DFT results

Task: estimate the r2SCAN+rVV10 result for cubic PbF₂ (110) on top of tetragonal AgAlSe₂ (101).
Answer: work per unit area to separate the interface into two free surfaces 0.887 J/m2, minimum interfacial distance 1.71 Å and interface dipole potential step ΔV -1.83 eV